a-Hf0.5Zr0.5O2/a-SiO2 stack, O atom (bonded to 3 Zr at 2.06 to 2.13 Å; 3.1 Å from the defect's centre; 5.5 Å into the amorphous Hf0.5Zr0.5O2 from the interface) at interstitial H (charge -2; spin moment 1 μB; 4.5 Å into the amorphous Hf0.5Zr0.5O2 from the interface) in a stack / PBEsol ΔSCF on HSE06 geometries (remark: atoms' shifts narrowly missed their lab check; one small model of the interface; the mean of any spin-split line; includes a wider rearrangement of the stack) / O 1s binding energy shift relative to the average inside the defect-free amorphous Hf0.5Zr0.5O2 -0.46 eV
bare (110) face of In0.5Ga0.5As, O atom (bonded to H and C) of intact adsorbed HCOOH, coverage 0.69 per nm² / PBEsol ΔSCF on r2SCAN+rVV10 geometries (remark: not checked against measurements; the alloy is an ordered stand-in; less sure, as electrons probably drifted into a level that the hole pulls down) / O 1s BE shift (ref. O bound to H and C in HCOOH gas) -1.92 eV
amorphous Ga-Zn oxide (Ga:Zn = 1:5), O atom (neighbours Ga at 1.89 Å (which has 4 O), Zn at 1.94 Å (4 O), Zn at 2.05 Å (4 O), Zn at 2.16 Å (4 O); 2.61 Å from the defect) at interstitial H (charge -1; as H on metal; nearest metals Zn at 1.7 Å, Zn at 2.0 Å, Zn at 2.4 Å, Zn at 2.5 Å and Zn at 2.9 Å) / r2SCAN ΔSCF (remark: not checked against measurements; a learned potential made the glass; usually not the lowest form at this charge; without the cell's charged background, about 0.2 eV higher per unit of positive charge) / ΔEB(O 1s) with respect to the pristine-film O average -0.16 eV
amorphous multicomponent oxide with In, Ga and Zn cations in a mole ratio of 2:3:1, O atom (neighbours Ga at 1.94 Å (which has 4 O), Zn at 2.05 Å (4 O), In at 2.20 Å (6 O), In at 2.22 Å (5 O); 2.48 Å from the defect) at an O vacancy holding one H (charge -1; as H on metal; the missing O was bonded to 1 In and 2 Ga; nearest metals In at 1.8 Å, Ga at 1.8 Å, Ga at 2.4 Å, Zn at 2.8 Å and In at 2.9 Å) / LAK ΔSCF on r2SCAN geometries (remark: not checked against measurements; a learned potential made the glass; metals trap two of the electrons, and in HSE06 such forms are almost never as stable as charge +1; without the cell's charged background, about 0.2 eV higher per unit of positive charge) / ΔEB(O 1s) with respect to the pristine-film O average -0.66 eV
amorphous SiO2 on amorphous InGaZnO4 (model 2), O atom (bonded to 1 H at 0.97 Å, 2 In at 2.14 to 2.20 Å and 1 Zn at 2.21 Å; bonded to the added H; 0.6 Å into the amorphous InGaZnO4 from the interface) at a Ga vacancy with added H (charge -2; 1.1 Å into the amorphous InGaZnO4 from the interface) in a stack / r2SCAN ΔSCF on HSE06 geometries (remark: atoms' shifts narrowly missed their lab check; one small model of the interface; includes a wider rearrangement of the stack; atoms move off their sites) / O 1s binding energy shift relative to the average inside the defect-free amorphous InGaZnO4 0.91 eV
HfO2/Si(001), O atom (bonded to 1 Si at 1.63 Å and 1 Hf at 2.08 Å with an angle of 131°; 2.0 Å from the defect's centre; 0.9 Å into the amorphous HfO2 from the interface) at a Si vacancy (charge 0; 0.4 Å into the Si from the interface) in a stack / PBEsol ΔSCF on HSE06 geometries (remark: atoms' shifts narrowly missed their lab check; one small model of the interface) / O 1s binding energy shift relative to the average inside the defect-free amorphous HfO2 -0.30 eV / initial-state term of the O 1s XPS chemical shift, measured from the mean peak position within the amorphous HfO2 layer of the model without the defect -0.23 eV / O 1s binding energy shift arising from final-state effects, relative to the average line inside the amorphous HfO2 in the absence of the defect -0.07 eV
Al2O3 film on the As-terminated In0.5Ga0.5As(001) substrate, O atom (bonded to 3 Al at 1.77 to 1.87 Å; 2.7 Å from the defect's centre; 2.2 Å into the amorphous Al2O3 from the interface) at an O vacancy with added F (charge +1; 0.9 Å into the amorphous Al2O3 from the interface) in a stack / HSE06 ΔSCF (remark: atoms' shifts narrowly missed their lab check; one small model of the interface; the alloy is an ordered stand-in) / defect-induced shift in the O 1s binding energy of the same atom 0.98 eV
ZrSiO4 [I41/amd], vacancy of O next to a vacancy of Zr, charge 0, atom: O with 1 O at 1.49 Å and 1 Si at 1.70 Å, 1.9 Å from the defect / PBEsol ΔSCF on r2SCAN geometries (remark: such values missed their lab check; less sure, as charge may have moved towards the hole) / ΔBE(O 1s) vs. defect-free bulk 1.73 eV
amorphous oxide of Ga and Zn in the atomic ratio 5:1, O atom (neighbours Ga at 1.87 Å (which has 4 O), Ga at 1.88 Å (4 O), Zn at 1.93 Å (4 O); 2.53 Å from the defect) at an O vacancy (charge 0; the missing O was bonded to 2 Ga and 1 Zn; nearest metals Ga at 1.6 Å, Ga at 1.6 Å, Zn at 2.3 Å, Ga at 2.9 Å and Ga at 3.2 Å) / HSE06 ΔSCF on r2SCAN geometries (remark: not checked against measurements; a learned potential made the glass) / ΔEB(O 1s) with respect to the pristine-film O average 0.32 eV
amorphous In-Ga-Zn oxide (In:Ga:Zn = 5:1:6), O atom (neighbours Zn at 1.91 Å (which has 5 O), Zn at 1.93 Å (5 O), Zn at 1.95 Å (5 O), Ga at 2.08 Å (5 O); 3.65 Å from the defect) at an O vacancy holding one H (charge +1; as H on metal; the missing O was bonded to 2 In and 2 Zn; nearest metals Zn at 2.0 Å, In at 2.1 Å, In at 2.1 Å, Ga at 3.7 Å and Ga at 3.7 Å) / HSE06 ΔSCF on r2SCAN geometries (remark: not checked against measurements; a learned potential made the glass; includes a lasting rearrangement of the glass; without the cell's charged background, about 0.2 eV higher per unit of positive charge) / ΔEB(O 1s) with respect to the pristine-film O average -0.42 eV
a-Al2O3/a-InGa3Zn2O8 stack, O atom (bonded to 1 Al at 1.77 Å, 1 Ga at 1.88 Å and 1 Zn at 1.99 Å; bonded to the added Al; 1.5 Å into the amorphous InGa3Zn2O8 from the interface) at Al on Ga's site (charge 0; 2.1 Å into the amorphous InGa3Zn2O8 from the interface) in a stack / PBEsol ΔSCF on HSE06 geometries (remark: atoms' shifts narrowly missed their lab check; one small model of the interface) / O 1s binding energy shift relative to the average inside the defect-free amorphous InGa3Zn2O8 -0.33 eV / initial-state term of the O 1s XPS chemical shift, measured from the mean peak position within the amorphous InGa3Zn2O8 layer of the model without the defect -0.76 eV / O 1s binding energy shift arising from final-state effects, relative to the average line inside the amorphous InGa3Zn2O8 in the absence of the defect 0.43 eV
amorphous In-Zn oxide (In:Zn = 1:5), O atom (of a hydroxyl; neighbours Zn at 2.06 Å (which has 4 O), Zn at 2.14 Å (5 O), Zn at 2.15 Å (4 O); H at 0.976 Å; 0.98 Å from the defect) at interstitial H (charge -1; as a hydroxyl; nearest metals Zn at 2.4 Å, Zn at 2.5 Å, Zn at 2.7 Å, Zn at 2.8 Å and In at 2.8 Å) / LAK ΔSCF on r2SCAN geometries (remark: a learned potential made the glass; it may ionize in a larger cell; metals trap two of the electrons, and in HSE06 such forms are almost never as stable as charge +1; includes a lasting rearrangement of the glass; without the cell's charged background, about 0.2 eV higher per unit of positive charge) / ΔEB(O 1s) with respect to the pristine-film O average 1.58 eV